Calculations on monoclinic Li₂MnO₃ with r²SCAN+U yield an average volume of lithium atoms by Bader partitioning of 2.8 Å3, an average volume of manganese atoms by Bader partitioning of 6.5 Å3 and an average volume of oxygen atoms by Bader partitioning of 12.4 Å3.

With r²SCAN+U+rVV10, we obtain for Ti(HPO₃)₂ (No. 147) an average volume of titanium atoms by Bader partitioning of 6.7 Å3, an average volume of hydrogen atoms by Bader partitioning of 8.5 Å3, an average volume of phosphorus atoms by Bader partitioning of 3.6 Å3 and an average volume of oxygen atoms by Bader partitioning of 15.7 Å3.

With DFT (r2SCAN), we obtain for Er₅Ni₂In₄ (No. 55) an average volume of erbium atoms by Bader partitioning of 17.5 Å3, an average volume of nickel atoms by Bader partitioning of 20.5 Å3 and an average volume of indium atoms by Bader partitioning of 29.6 Å3.

Calculations on La2Zr2O5Te2 (I4/mmm) with r²SCAN+rVV10 yield an average volume of lanthanum atoms by Bader partitioning of 19.5 Å3, an average volume of zirconium atoms by Bader partitioning of 11.4 Å3, an average volume of oxygen atoms by Bader partitioning of 16.9 Å3 and an average volume of tellurium atoms by Bader partitioning of 37.2 Å3.

With DFT (r2SCAN), we obtain for SrEu₂UO₆ (No. 14) an average volume of strontium atoms by Bader partitioning of 16.6 Å3, an average volume of europium atoms by Bader partitioning of 17.5 Å3, an average volume of uranium atoms by Bader partitioning of 15.2 Å3 and an average volume of oxygen atoms by Bader partitioning of 15.2 Å3.

With DFT (r2SCAN), we obtain for Cu₂HgF₄ (No. 15) an average volume of copper atoms by Bader partitioning of 11.0 Å3, an average volume of mercury atoms by Bader partitioning of 28.5 Å3 and an average volume of fluorine atoms by Bader partitioning of 13.8 Å3.

With r²SCAN+rVV10, we obtain for C10H7NO2 (P-1) an average volume of carbon atoms by Bader partitioning of 9.7 Å3, an average volume of hydrogen atoms by Bader partitioning of 6.1 Å3, an average volume of oxygen atoms by Bader partitioning of 16.8 Å3 and an average volume of nitrogen atoms by Bader partitioning of 15.5 Å3.

Calculations on Pd₂PtAg₆ (No. 12) with DFT (r2SCAN) yield an average volume of palladium atoms by Bader partitioning of 16.7 Å3, an average volume of platinum atoms by Bader partitioning of 19.4 Å3 and an average volume of silver atoms by Bader partitioning of 15.8 Å3.